At the DFT-r2SCAN level, interstitial H near the interface of amorphous SiO2 on β-Ga2O3(010) (1.6 Å into the amorphous SiO2 from interface 2, bonded to 1 O at charge +1, bonded to 1 Ga at charge -1, Fermi level at the VBM of β-Ga2O3, against H2 molecules) (remark: one site in one model; the H stays a proton, with its electrons on the stack's own atoms; not checked against measurements) shows a formation energy of the 0 charge state of 0.51 eV.
According to optB88-vdW//rev-vdW-DF2, SiH₃ on Ru/Si-terminated RuSi(110) (CsCl type) with 12.3 F/nm² precoverage (supercell area of 0.97 nm²) (remark: the same calculation in rev-vdW-DF2 missed its lab check on clean surfaces; the surface itself rearranges; the layer rearranges into a lower form than its reference; may include a further rebuilding of the surface) has a formation energy (reference species: SiH₄(g), H₂(g)) of -0.11 eV and a coverage-induced change in adsorption energy from the clean surface (positive if weaker) of 1.10 eV.
At the RPBE//rev-vdW-DF2 level, Al(N(CH₃)₂)F/NiAl(100) (Al termination) (remark: the same calculation in rev-vdW-DF2 missed its lab check) shows a formation energy w.r.t. Al(s) + CH₄(g) + NH₃(g) + HF(g) + H₂(g) of -0.58 eV.
At the HISS level, La_Si near the a-La₂O₃/a-SiO₂ interface (6.1 Å into the amorphous SiO2 from interface 1, at a site bonded to 4 O, Fermi level at the VBM of amorphous La2O3, against double hcp La and Si) (remark: one site in one model; a hybrid's energy for a metal is a doubtful reference; not checked against measurements) shows a formation energy of the -1 charge state of 3.10 eV.
According to rev-vdW-DF2, atomic O on CO-precovered Ir(111) (3.9 CO/nm²) (supercell area of 1.03 nm²) (remark: this method missed its lab check on clean surfaces) has a formation energy (reference species: H₂O(g), H₂(g)) of 0.45 eV and a coverage-induced change in adsorption energy from the clean surface (positive if weaker) of 0.01 eV.
At the rev-vdW-DF2 level, NH₂ on the (101̄5) surface of ruthenium precovered with 8.9 NH species per nm² (supercell area of 1.35 nm²) (remark: this method missed its lab check on clean surfaces) shows a formation energy (reference species: NH₃(g), H₂(g)) of -0.70 eV and a coverage-induced change in adsorption energy from the clean surface (positive if weaker) of 0.58 eV.
According to HISS, an O vacancy near the interface of amorphous La2O3 on amorphous HfO2 (4.3 Å into the amorphous HfO2 from interface 1, at a site bonded to 3 Hf, Fermi level at the VBM of amorphous La2O3, against O2 molecules) (remark: one site in one model; not checked against measurements) has a formation energy of the +1 charge state of 3.44 eV and a formation energy of the 0 charge state of 7.09 eV.
According to DFT-HSE06, an H atom in an interstitial position near the boundary between orthorhombic Hf₀.₅Zr₀.₅O₂(100) and amorphous Al₂O₃ (3.5 Å into the amorphous Al2O3 from interface 1, bonded to 1 O at charge +1, bonded to 2 Al at charge -1, Fermi level at the VBM of orthorhombic Hf0.5Zr0.5O2, against H2 molecules) (remark: one site in one model; not checked against measurements) has a formation energy of the 0 charge state of 2.53 eV and a formation energy of the -1 charge state of 5.03 eV.
According to RPBE//rev-vdW-DF2, Rh(acac) adsorbed on Rh(100) (acac: acetylacetonate) (remark: the same calculation in rev-vdW-DF2 missed its lab check) has a formation energy w.r.t. Rh(s) + CH₄(g) + H₂O(g) + H₂(g) of 6.95 eV.
At the rev-vdW-DF2 level, CH₂CC on the Al/Cu-terminated η2-CuAl(001) surface, with a the longest and b the shortest cell axis (remark: this method missed its lab check) shows a formation energy (reference species: CH₄(g), H₂(g)) of 4.14 eV.
According to HISS, Al_Hf near the a-HfO₂/a-Al₂O₃ interface (1.1 Å into the amorphous HfO2 from interface 2, at a site bonded to 6 O, Fermi level at the VBM of amorphous HfO2, against fcc Al and hcp Hf) (remark: one site in one model; includes a wider rearrangement of the stack; not converged with the cell's size; a hybrid's energy for a metal is a doubtful reference; not checked against measurements) has a formation energy of the +1 charge state of 2.30 eV.
According to RPBE//rev-vdW-DF2, SiH3SiH2SiH2 adsorbed on Si-terminated tetragonal WSi2(112) precovered with 4.0 N(CH3)2 per nm² (1.24 nm² cell) (remark: the same calculation in rev-vdW-DF2 missed its lab check on clean surfaces) has a formation energy (reference species: SiH₄(g), H₂(g)) of 0.85 eV and a coverage-induced change in adsorption energy from the clean surface (positive if weaker) of 1.08 eV.
According to DFT-r2SCAN, interstitial oxygen in amorphous InGaZnO₄ (at a site where it rests at charge 0 as a peroxide ion, with O bonded to Ga at 1.87 Å, Zn at 2.24 Å, and O bonded to Zn at 2.02 Å, Zn at 2.17 Å, In at 2.31 Å, Fermi level at the conduction band minimum, against ½O2) (remark: a learned potential made the glass; not checked against measurements, and a related check on crystals missed; a single hole may be bound too weakly; one site in one model) has an energy required to form the defect in charge state -1 of 0.10 eV.
According to HISS, O_i at the SiO₂/GaN interface for both polarities of GaN (0.8 Å into the amorphous SiO2 from interface 1, the Ga face, (0001), of GaN against SiO2, bonded to 2 Ga + 1 Si at charge +1, bonded to 1 Ga + 1 Si at charge -2, Fermi level at the VBM of GaN, against O2 molecules) (remark: one site in one model; the defect moves or rebonds away from this site; not checked against measurements) has a formation energy of the +1 charge state of -0.93 eV, a formation energy of the 0 charge state of -0.14 eV, a formation energy of the -1 charge state of 2.60 eV and a formation energy of the -2 charge state of 5.04 eV.
According to r2SCAN+rVV10//rev-vdW-DF2, SiH₂Cl on iPr-dad-precovered Ni/Si-terminated NiSi(111) (0.6 iPr-dad/nm²) (1.54 nm² cell, iPr-dad: 1,4-diisopropyl-1,4-diazabutadiene) (remark: the same calculation in rev-vdW-DF2 missed its lab check on clean surfaces) has a formation energy relative to SiH₄(g), HCl(g) and H₂(g) of -1.96 eV.
At the DFT-r2SCAN level, V_Ga near the interface of HfO₂ with the (0001) face of GaN (0.9 Å into the GaN from interface 1, the Ga face, (0001), of GaN against HfO2, at a site bonded to 3 N + 1 O, Fermi level at the VBM of GaN, against α-Ga) (remark: one site in one model; includes a wider rearrangement of the stack; not checked against measurements) shows a formation energy of the 0 charge state of 7.09 eV.
According to HISS, a substitutional nitrogen impurity (N_O) in an amorphous oxide of Ga and Zn in the atomic ratio 1:1 (O site originally coordinated by two Ga (1.85, 1.89 Å) and two Zn (2.12, 2.25 Å), Fermi level at the CBM, relative to ½N₂ and ½O₂) (remark: a learned potential made the glass; not checked against measurements, and a related check on crystals missed; one site in one model) has an energy required to form the defect in charge state +1 of 7.25 eV and an energy required to form the defect in charge state -1 of 3.17 eV.
At the RPBE//rev-vdW-DF2 level, CH₂CHCHC adsorbed on Al/Cu-terminated θ-CuAl₂(101) (remark: the same calculation in rev-vdW-DF2 missed its lab check; the surface itself rearranges) shows a formation energy (reference species: CH₄(g), H₂(g)) of 6.20 eV.
At the HISS level, V_Ga near the interface of Al₂SiO₅ with the (0001) face of GaN (4.1 Å into the GaN from interface 2, the N face, (000-1), of GaN against Al2SiO5, at a site bonded to 4 N, Fermi level at the VBM of GaN, against α-Ga) (remark: one site in one model; a hybrid's energy for a metal is a doubtful reference; not checked against measurements) shows a formation energy of the +1 charge state of 6.53 eV, a formation energy of the 0 charge state of 7.91 eV, a formation energy of the -1 charge state of 9.87 eV and a formation energy of the -2 charge state of 12.24 eV.
At the DFT-r2SCAN level, interstitial H near the interface of amorphous HfO2 on amorphous In2O3 (3.4 Å into the amorphous HfO2 from interface 1, bonded to 1 O at charge +1, bonded to 2 Hf at charge -1, Fermi level at the VBM of amorphous In2O3, against H2 molecules) (remark: one site in one model; its depth differs with its charge; not checked against measurements) shows a formation energy of the +1 charge state of -2.26 eV.
At the DFT-HSE06 level, vacant O site in amorphous In–Ga–Zn oxide (In:Ga:Zn = 1:3:2) (O site with 2 Ga + 1 Zn neighbours, averaged over 3 sites, EF = CBM, ½O₂ reference) (remark: a learned potential made the glass; not checked against measurements) shows an energy required to form the defect in charge state +2 of 4.66 eV.
At the rev-vdW-DF2 level, Hf(HCl)Cp2NCl adsorbed on Hf/N-terminated HfN(100) (remark: this method missed its lab check; some starts fell apart, so it may be short-lived) shows a formation energy w.r.t. Hf(s) + CH₄(g) + HCl(g) + NH₃(g) + H₂(g) of 6.11 eV.
According to rev-vdW-DF2, C2 on Si-terminated NbSi₂(101̄2) with 11.7 preadsorbed Si atoms per nm² (supercell area of 1.53 nm²) (remark: this method missed its lab check on clean surfaces; the surface itself rearranges; the layer rearranges into a lower form than its reference) has a formation energy (reference species: CH₄(g), H₂(g)) of 3.89 eV and a coverage-induced change in adsorption energy from the clean surface (positive if weaker) of 0.64 eV.
According to DD-PBE0, a substitutional nitrogen impurity (N_O) in an amorphous oxide of Ga and Zn in the atomic ratio 2:1 (substitutional on O, original coordination Ga 1.94 Å / Zn 1.97 Å / Zn 1.98 Å / Ga 2.13 Å, EF = CBM, against ½N₂ and ½O₂) (remark: a learned potential made the glass; not checked against measurements, and a related check on crystals missed; one site in one model; includes a lasting rearrangement of the glass) has an energy required to form the defect in charge state +1 of 6.78 eV.